Q: What does r2SCAN give for orthorhombic MnW2TaB4 (Pmm2)?
A: The field gradient Vzz (Ta) is -6.00 ×10²¹ V/m², the field gradient's asymmetry (Ta) is 0.26, the quadrupole coupling size (Ta) is 460 MHz, the highest NQR line (Ta) is 97.9 MHz, the field gradient Vzz (Mn) is -1.69 ×10²¹ V/m² and the field gradient's asymmetry (Mn) is 0.81.

Task: estimate the HSE06 result for monoclinic lithium hydrogen tartrate (C4H5LiO6) (P21).
Answer: calculated least direct gap 6.38 eV and calculated band gap with spin-orbit coupling 6.32 eV

Task: estimate the r²SCAN shifted to the HSE06 gap+SOC result for monoclinic AlGa2BiSe6 (C2/c).
Answer: refractive index at long wavelengths 2.70, electronic permittivity 7.29, refractive index at 589 nm 3.27, birefringence at long wavelengths 0.280, birefringence at 589 nm 0.846 and onset of direct absorption at 1 per μm 2.02 eV

Task: estimate the r²SCAN+rVV10 shifted to the HSE06 gap result for monoclinic C2H8AsNO6 (P21/c).
Answer: refractive index at 589 nm (at 43° from a) 1.58, refractive index at 589 nm (along b) 1.61 and refractive index at 589 nm (at 41° from c) 1.63

Task: estimate the r²SCAN+rVV10 result for orthorhombic La4AsSe3 (Cmmm).
Answer: field gradient Vzz (As) -0.76 ×10²¹ V/m², field gradient's asymmetry (As) 0.10, quadrupole coupling size (As) 5.75 MHz and highest NQR line (As) 2.88 MHz

Task: estimate the r²SCAN+SOC result for C10H12CdN2O8S2 (P21/c).
Answer: r2SCAN gap with the coupling 4.25 eV

Task: estimate the HSE06 result for monoclinic KCdC2O6 (C2/c).
Answer: calculated gap of one spin 6.28 eV

Task: estimate the r²SCAN+rVV10 result for trigonal Al2InNaBr8 (P-3m1).
Answer: volume 36.9 Å³/atom

Q: What does r²SCAN+rVV10 give for cubic cesium silver antimony iodide (Cs2AgSbI6) (Fm-3m)?
A: The volume is 42.2 Å³/atom.

Q: What does r2SCAN give for orthorhombic VMg2BiO6 (Pnma)?
A: The distance to the next valence band is 0.00 eV.

Q: What does r²SCAN+rVV10 give for NaCaBr2Cl (Cmcm)?
A: The hole mass (along c) is 1.2 m_e, the hole mass (along b) is 2.8 m_e and the hole mass (along a) is 3.8 m_e.

Q: What does r2SCAN give for ZnNiOS (P63mc)?
A: The hole mass (in the ab plane) is 1.2 m_e and the hole mass (along c) is 40 m_e.

Task: estimate the r2SCAN result for tetragonal RhNi4La2Si3 (P-4m2).
Answer: width of hyperbolic range 0.00 eV and mean interband ε2 from 800 to 2500 nm 31

Task: estimate the r²SCAN+rVV10 result for PtAsSe4 (C2/m).
Answer: colour CIELAB (L*) 72, colour CIELAB (a*) 0.00, colour CIELAB (b*) -4 and colour CIELAB (C*) 4

Q: What does r²SCAN+U give for NaCoH2BP2O9 (P21/c)?
A: The elastic constant (C46) is -6.8 GPa.

Q: What does r²SCAN+rVV10 give for hexagonal Rh2Cs3Br9 (P63/mmc)?
A: The mean Bader basin volume (Cs) is 36.3 Å³, the mean Bader basin volume (Rh) is 14.5 Å³ and the mean Bader basin volume (Br) is 34.1 Å³.